K2Nb2Si3O12 in P213, compare: mixture by GGA-PBEsol => GGA-PBEsol bandgap Eg 3.51 eV
NaZnP in P4/nmm, no. 129, compare: structure by GGA-PBEsol => GGA-PBEsol bandgap Eg 0.87 eV